Np2CoKS4 (Cmcm) | r2SCAN meta-GGA | VBM-referenced center of mass of the occupied Np 5f partial DOS -0.55 eV | per-atom electron population of the occupied S(3p) states 4.7 | VBM-referenced center of mass of the occupied S 3p partial DOS -3.73 eV
Pt2RhGe4 (C2/m) | r2SCAN meta-GGA | elastic constant C44 66.1 GPa | elastic constant C55 87.7 GPa | elastic constant C66 85.1 GPa | elastic constant C15 -27.0 GPa | elastic constant C25 3.7 GPa | elastic constant C35 -0.3 GPa